The Ir interstitial (Ir_i) in wurtzite GaN in P63mc (charge 0, spin 1/2, about Cs symmetry, nucleus: Ga with 4 N at 1.95 to 1.99 Å and 1 Ir at 2.58 Å, 2.58 Å from the atom with the most spin, mean of 2 alike) was studied in PBEsol on HSE06 geometries, where its e²qQ/h for ⁶⁹Ga equals 11.9 MHz and its atomic spin population (Voronoi partitioning) equals 0.001 electrons.